{"compound": "intermetallic TaRu3", "space_group": "Pm-3m", "system": "uniaxial [110] strain of +0.5%", "method": "PBEsol", "remark": "doubtful: the k-mesh, or the interpolation on it, may be too coarse", "strain energy E_s [meV per atom]": 0.384, "σ_uniaxial (tensile > 0) [GPa]": 1.865}
{"compound": "η2-AlCu", "system": "under biaxial strain of +1.2% in the (001) plane", "method": "PET-OMat-S (machine-learned potential)", "strain energy E_s [meV per atom]": 2.474, "average in-plane stress (tensile positive) [GPa]": 2.327}
{"compound": "calcium magnesium chloride (CaMgCl4)", "space_group": "C2/m", "system": "uniaxial [010] strain of +2%", "method": "r²SCAN+D4", "remark": "doubtful: it includes the strain energy of another functional's geometry", "strain energy E_s [meV per atom]": 1.359}
{"compound": "tantalum niobium tungsten carbide (Ta2NbWC4)", "space_group": "P-6m2", "system": "under biaxial strain of -3% in the (0001) plane", "method": "MACE-MPA-0 (machine-learned potential)", "strain energy E_s [meV per atom]": 42.18, "average in-plane stress (tensile positive) [GPa]": -21.78}